Task: estimate the r2SCAN+rVV10 result for a NbW(010) slab (Cmmm) (4.5 Å thick layer).
Answer: electron work function 4.7 eV

Task: estimate the r2SCAN+D4 result for Sb substituting for Te in KAuTe (P63/mmc) (1 in 8) (remark: doubtful).
Answer: total spin moment per cell 0.312 μB and highest spin moment of any atom 0.035 μB

Task: estimate the WC result for C₃N₆Sc₂ (C2/m).
Answer: calculated widest gap in the density of states around EF 1.702 eV and calculated gap between the highest occupied and lowest unoccupied levels 1.702 eV

Task: estimate the PBEsol result for Al5PSb4 (Imm2) (remark: doubtful).
Answer: mean clamped-ion dielectric constant 11.59 and direction-averaged n(0) 3.405

Task: estimate the HSE06+D3 result for a 2D form of S₃TeW₂ (P2/m) (layer number N = 1) (remark: doubtful).
Answer: electron affinity 3.1 eV

Q: What does LDA give for Sb substituting for Sn (next to 3 Ge and 1 Sn) in Sn3Ge3Si2 (Pm) (1 in 12) (remark: doubtful)?
A: The N(E) within ~0.4 eV of EF is 0.157 states/eV per atom.

Q: What does HSE06 give for the (110) surface of Sc4RuPd3 (P4/mmm) (6.8 Å film) (remark: doubtful: it includes the strain energy of another functional's geometry)?
A: The surface formation energy is 1.6 J m-2.

Q: What does PET-OMAD-S+D3(BJ) (machine-learned potential) give for a neutral Sr-on-La antisite in Sr2La4Sn3O2 (I4/mmm) (33-atom cell, from the pure elements)?
A: The E_form is 0.2 eV.